First-principles data

Ca2PdPt2Be (C2/m) by DFT-PBEsol → density 9.60 g/cm³, states at Fermi level 0.27 per eV per atom
CsNaO3Sn (Cmcm) by r2SCAN+rVV10 → density 5.28 g/cm³, cohesive energy 4.18 eV/atom